Q: What does r2SCAN+rVV10 give for an isolated Al atom on a graphene sheet under 1.5% in-plane biaxial tensile strain?
A: The shortest distance to an C atom at the transition state of the lowest-barrier hop is 2.31 Å, the h_TS of the easiest hop (zero at the clean surface's outermost atom) is 2.17 Å, the Bader charge at the saddle point of the lowest-barrier hop is 0.83 e and the absolute Hirshfeld spin moment of the adatom at the saddle point of the easiest hop is 0.00 Bohr magnetons.